According to ωB97M-V/SMD//B3LYP-D4, the fifth transition state in the aqueous cleavage of the Si-N bond of Si(NH2)2(OH)-NHSiH3 (a cluster model of silicon nitride) by acetic acid (3 further explicit waters, etchant at 1 mol/L, associative path; at this point: H transfer) has a Si-N Wiberg bond order (bond to the leaving group) of 0.53, an intrinsic atomic orbital charge on the central Si of 1.74 e and an intrinsic atomic orbital charge on the leaving N of -1.02 e.
At the ωB97M-V/SMD//B3LYP-D4 level, the first transition state in the aqueous cleavage of the Si-N bond of Si(NH2)2-NH in the ring Si(NH2)2NH(SiH2NH) (a cluster model of silicon nitride) by H3PO4 (3 further explicit waters, etchant at 1 mol/L, associative path; at this point: Si-O forms) shows a Si-N Wiberg bond order (bond to the leaving group) of 0.77, an intrinsic atomic orbital charge on the central Si of 1.73 e, an intrinsic atomic orbital charge on the leaving N of -1.20 e and a Si-O Wiberg bond order (forming bond) of 0.13.